{"formula": "gaseous ZrEtCl⁺", "case": "cation of: chloro(ethyl)zirconium", "xc": "ωB97M-V//ωB97X-D3(BJ)", "lowest-energy spin multiplicity": 2}
{"formula": "SiC", "sg": "P6₃mc", "case": "cleavage along the (0001) plane, 4H, interlayer spacing 1.89 Å at the cut, complementary Si- and C-terminated faces", "xc": "r2SCAN", "decohesion stress at 1.05 Å opening without atomic relaxation [GPa]": 45.4, "decohesion stress at 1.4 Å opening without atomic relaxation [GPa]": 24.5, "decohesion stress at 1.9 Å opening without atomic relaxation [GPa]": 8.84, "decohesion stress at 2.6 Å opening without atomic relaxation [GPa]": 2.66, "decohesion stress at 3.6 Å opening without atomic relaxation [GPa]": 0.55}
{"formula": "Cu(110) slab, initially bare, with N surface coverage of 16.7 atoms per square nanometre", "case": "reaction 1/2 N2(g) → N(surface), periodic surface cell, 0.72 nm² in area", "xc": "RPBE//r2SCAN+rVV10", "remark": "r2SCAN+rVV10 missed its lab check; a rebuilt layer, which a real surface needn't reach; the slab may be too thin", "mean reaction energy between zero coverage and this coverage [eV]": 1.33, "mean reaction energy between 11.2 nm⁻² and this coverage [eV]": 1.46}
{"formula": "ZrO₂ in the monoclinic P21/c phase with cation-site fractions of 6.25% La and 3.12% Ge and a compensating O-site vacancy fraction of 1.56%", "case": "zero pressure, one Zr₂₉La₂GeO₆₃ SQS", "xc": "HSE06 on r2SCAN+rVV10 geometries", "remark": "not checked against measurements", "energy difference from the polar Pca2_1 phase, E − E(Pca2_1) [meV per formula unit]": -42.5}
{"formula": "the reaction H2O* + F* → HF* + OH* on Mo(110) precovered with 10.7 F per nm²", "case": "1.12 nm² cell", "xc": "harmonic transition-state theory on RPBE//rev-vdW-DF2", "remark": "an adsorbed state may be short-lived; the layer has a lower arrangement that the search missed; the layer rearranges into a higher form than its reference, and a lower one may exist", "log10 of the reverse reaction rate per site in s⁻¹ at unit coverages and 300 °C": 12.3}
{"formula": "interstitial H in amorphous In-Zn oxide (In:Zn = 2:1)", "xc": "HISS", "remark": "a learned potential made the glass; not checked against measurements; leaves out levels buried in the valence band; some of its traps are shallow in r2SCAN, and may ionise in a larger cell", "standard deviation over sites of the filled Kohn-Sham defect level (charge -1, as a hydroxyl beside two trapped electrons) [eV]": 0.55}
{"formula": "a-Al₂O₃ (7.2 OH/nm²)", "case": "reaction O-[C2H6ClSi]* + MoO2Cl2 → O-MoO2Cl* + [C2H6ClSi]Cl at a full inhibitor layer of dichlorodimethylsilane (bound by SiMe2Cl2 + H* → SiC2H6Cl* + HCl; 3.6 per nm²), 1.11 nm² of surface per supercell", "xc": "optB88-vdW//r2SCAN+rVV10", "remark": "not checked against measurements; one patch of a glass that a learned potential made; the slab has a lower form", "ETS − E(separated reactants) [eV]": 1.55, "ETS − EIS, with the adsorbed state as initial state (IS) [eV]": 2.09, "adsorbed-product state energy with respect to the isolated reactants [eV]": 1.01, "energy of the separated products relative to the separated reactants [eV]": 0.09}
{"formula": "the aqueous cleavage of the Si-N bond of Si(NH2)(OH)2-NHSiH3 (a cluster model of silicon nitride) by H3PO4", "case": "3 further explicit waters, etchant at 1 mol/L, associative path", "xc": "LC-ωPBE-D3(BJ)/SMD//B3LYP-D4", "remark": "this method missed its lab check; the change with temperature is unreliable; probably overstates the barrier, as another protonated group would leave first; ωB97M-V's Si-N barriers are far below those from measured etch rates", "base-10 logarithm of the per-bond Eyring rate in s⁻¹ at 80 °C and an etchant concentration of 1 mol L⁻¹": 8.9, "base-10 logarithm of the per-bond Eyring rate in s⁻¹ at 160 °C and an etchant concentration of 1 mol L⁻¹": 7.9}